{"formula": "reaction Rh(Me-amd)(CO)2(g) → Rh(s) + CH3NCCH2(g) + HCN(g) + 2 CO(g) + 3/2 H2(g)", "case": "Me-amd: N,N'-dimethylacetamidinate", "xc": "r2SCAN+rVV10//rev-vdW-DF2", "remark": "this method missed its lab check, putting depositions too far uphill", "ΔEel for the reaction [eV]": 5.04, "thermodynamic driving force as ΔG of reaction at 200 °C, each gas at 1 bar [eV]": 1.42, "thermodynamic driving force as ΔG of reaction at 300 °C, each gas at 1 bar [eV]": 0.78, "thermodynamic driving force as ΔG of reaction at 400 °C, each gas at 1 bar [eV]": 0.15}
{"formula": "Ru(PF3)5/N2O process for Ru, Ru(PF3)5(g) + 5 N2O(g) → Ru(s) + 5 POF3(g) + 5 N2(g)", "xc": "RPBE//rev-vdW-DF2", "remark": "this method missed its lab check, putting depositions too far uphill", "ΔEel for the reaction [eV]": -13.24, "thermodynamic driving force as ΔG of reaction at 200 °C, each gas at 1 bar [eV]": -16.27, "thermodynamic driving force as ΔG of reaction at 300 °C, each gas at 1 bar [eV]": -16.84, "thermodynamic driving force as ΔG of reaction at 400 °C, each gas at 1 bar [eV]": -17.40}
{"formula": "the reaction 2 Al(CH3)3(g) + 5 MoO2Cl2(g) → Mo(s) + 4 MoOCl2(g) + 2 AlCl(g) + 6 CO(g) + 9 H2(g)", "xc": "optB88-vdW//rev-vdW-DF2", "remark": "this method missed its lab check, putting depositions too far uphill", "ΔEel for the reaction [eV]": 19.85, "thermodynamic driving force as ΔG of reaction at 200 °C, each gas at 1 bar [eV]": 8.95, "thermodynamic driving force as ΔG of reaction at 300 °C, each gas at 1 bar [eV]": 7.07, "thermodynamic driving force as ΔG of reaction at 400 °C, each gas at 1 bar [eV]": 5.19}
{"formula": "reaction Ir(EtCp)(CO)2(g) + 1/2 H2O2(g) → Ir(s) + cyclo[C(CHCH3)CHCHCHCH](g) + 2 CO(g) + H2O(g)", "xc": "r2SCAN+rVV10//rev-vdW-DF2", "remark": "this method missed its lab check, putting depositions too far uphill", "ΔEel for the reaction [eV]": 0.81, "thermodynamic driving force as ΔG of reaction at 200 °C, each gas at 1 bar [eV]": -1.19, "thermodynamic driving force as ΔG of reaction at 300 °C, each gas at 1 bar [eV]": -1.56, "thermodynamic driving force as ΔG of reaction at 400 °C, each gas at 1 bar [eV]": -1.93}